Calculated properties

At the r2SCAN level, BaMg(O2)2 in I41/amd (remark: without LO-TO splitting) shows a highest optical phonon frequency at Γ of 1029 1/cm.
According to r2SCAN+rVV10, Fe3Rh2Ga in P-3m1 has an intraband plasma frequency maximised over crystal directions of 4.49 eV and a majority-minus-minority spin difference in the squared Drude plasma frequency Δ(ω_p²) of 13.5 eV².
At the the Bethe-Salpeter equation (on r2SCAN's bands) level, Ba2AgF7 in No. 12 shows a BSE binding energy of the lowest singlet exciton of 2.402 eV, a splitting between the lowest singlet and the lowest bright exciton of 1256 meV, an energy spacing from the lowest singlet exciton (S_1) to the first nondark one of 1256 meV, a total oscillator strength f_tot of the first bright exciton of 0.36 per nm³, an oscillator strength of the first bright exciton along its strongest polarization direction of 1.1 per nm³ and an exciton singlet–triplet splitting of 433.1 meV.
At the r2SCAN level, Ni2SbTe2 in P63/mmc shows a net magnetic moment μ of 0.00 μB per atom.
At the r2SCAN level, Pt2HfIn in No. 225 shows an E_f of -0.90 eV atom⁻¹.
According to r2SCAN, LiCa2NiN2 in No. 47 has an E_f of -0.78 eV atom⁻¹.
At the PBEsol level, ZrAs2 in P4/nmm shows a 300 K nanowire resistivity for a square cross section 8 nm on a side of 32.4 uOhm cm.
At the r2SCAN level, RhSbS in No. 198 shows an average volume per atom of 18.6 Å3/atom.
At the r2SCAN level, Sr3SnN in No. 221 shows a width of the transparency window above the lowest plasmon of 0.00 eV, a width of the energy window where the principal components of Re ε differ in sign of 0.00 eV, a C*_ab of 14, a CIELAB lightness of 50, an a* (CIE 1976 L*a*b*) of -6 and a b* component in CIE L*a*b* color space of -13.
At the G0W0@r2SCAN (with r2SCAN's spin-orbit coupling added) level, Cd2ZnTeO6 in R3 shows a computed smallest direct gap from G0W0 with spin-orbit coupling of 2.94 eV and a computed offset of the smallest direct gap above the band gap in G0W0 with SOC of 0.05 eV.
At the r2SCAN+rVV10 level, K2CuAs in No. 63 shows a computed E_P at the smallest direct gap of 0.26 eV.
At the r2SCAN level, rhombohedral perovskite BiAlO3 shows a high-frequency dielectric constant of 5.43, a frequency of the softest optical mode at the Brillouin-zone center of 76 1/cm, a highest Γ-point phonon frequency including LO–TO splitting of 743 1/cm and an average polar-mode frequency ⟨ω⟩ of 122 1/cm.
According to HSE06, of the electrons alone, at long wavelengths, Al2O2(O2) in No. 12 has a birefringence of 0.165 and a refractive index n of 1.686.
According to HSE06, SrTi(BO3)2 in No. 148 has an ε(0) of 14.3.
At the r2SCAN+rVV10 level, KIO3 in No. 161 shows a crystal density of 4.16 g cm⁻³, an energy relative to competing phases of -97 meV/atom and a cohesive energy E_c of 3.23 eV atom⁻¹. Experiment gives KIO3 (monoclinic) a density of 3.93 g/cm³ (305 K).
According to r2SCAN+rVV10, Hg3SnF6 in No. 2 has an average volume per atom of 17.1 Å3/atom.
At the r2SCAN level, LiZn2InO4 in No. 7 shows an electron density-of-states effective mass of 0.27 m0, an electron effective mass in the lightest direction of 0.27 m0, an effective electron mass m_n* in the direction of largest mass of 0.29 m0, an energy separation to the next conduction band at the CBM of 3.28 eV, a m*_DOS,h of 3.59 m0 and a smallest principal effective mass of holes of 2.19 m0.
At the Boltzmann equation in r2SCAN+rVV10 level, Rb4CdP2 in No. 166 (temperature: 300) shows an average lattice thermal conductivity at 300 K (r2SCAN+rVV10) of 1.11 W/m·K.
At the HSE06 level, LiSrSb in No. 62 shows a computed minimum vertical gap between the valence and conduction bands of 1.18 eV.
At the r2SCAN level, YPd5Be2 in No. 139 shows an intrinsic resistivity at 300 K of 15.4 uOhm cm.
According to HSE06, RaPb2F6 in I4/mmm has a computed band-gap energy of 5.33 eV.
At the r2SCAN level, Zr2In2Pb5C in R-3m shows a crystal density of 9.65 g cm⁻³, a cohesive energy E_c of 4.09 eV atom⁻¹ and a density of states at the Fermi level of 0.397 per eV per atom.
At the HSE06 level, K2Pt(CN)4 in No. 14 shows an E_f of -0.22 eV atom⁻¹.
At the r2SCAN level, LuCoC2 in No. 129 shows an average volume per atom of 10.7 Å3/atom.
At the r2SCAN level, Cd5(BO3)3Br in Cm shows an E_f of -1.82 eV atom⁻¹.
According to PET-OMAD, Reuss's bound at 300 K, on a structure that the potential relaxed and DFT didn't, Pd5H4 in No. 87 has a bulk modulus in the Reuss approximation at 300 K computed with a machine-learned force field of 172.7 GPa.
At the r2SCAN level, Nb2O3BrCl3 in No. 33 (spin polarization neglected) shows a computed minimum vertical gap between the valence and conduction bands of 2.54 eV.
At the r2SCAN level, ScTaO4 in Cmmm shows an average volume per atom of 11.9 Å3/atom.
At the r2SCAN+rVV10 level, sulvanite-type Cu3TaTe4 shows an effective hole mass m_h* along the direction of largest mass of 0.57 m0, a vertical energy spacing from the valence band edge to the next band below of 0.00 eV, a closest approach in energy of the next band to the lowest conduction band in the vicinity of the CBM of 0.37 eV, a smallest energy separation to the next band among states near the valence band maximum of 0.00 eV and a limited conduction-band density-of-states mass of 2.35 m0.
At the r2SCAN level, Rb13S2 in No. 148 shows an energy relative to competing phases of 58 meV/atom and a density of states at the Fermi level of 0.63 per eV per atom.
At the PBEsol level, NaSrAu4 in No. 216 shows an ω_ln of 7.8 meV and a λ_ep⟨(ħω)²⟩ of 29 meV².
At the r2SCAN level, ZrRhP in F-43m shows an average volume per atom of 17.6 Å3/atom.